Calculated properties

Calculations on a sheet of ReNbMo₂S₈ with PW91 (remark: doubtful: it includes the strain energy of another functional's geometry) yield a mixing enthalpy ΔH_mix with respect to MoReS₄ and MoNbS₄ in the same 2D structure of -122.3 meV per atom.